{"compound": "TiBaOF₄", "space_group": "Pca2₁", "method": "HSE06 hybrid DFT", "ε(0)": 14}
{"compound": "CuTbTe₂", "space_group": "P3m1", "method": "r²SCANh", "ε(0)": 16}